orthorhombic Ca₂RuPdSn₄ in Amm2 by r2SCAN → 400–700 nm absorption cross section per volume of a sphere in water in the small-particle limit 16 μm²/μm³, 700–1350 nm absorption cross section per volume of a sphere in water in the small-particle limit 7.4 μm²/μm³
orthorhombic Sc₂Pd₅Sn in Pbam by r2SCAN → 400–700 nm absorption cross section per volume of a sphere in water in the small-particle limit 13 μm²/μm³, 700–1350 nm absorption cross section per volume of a sphere in water in the small-particle limit 5.6 μm²/μm³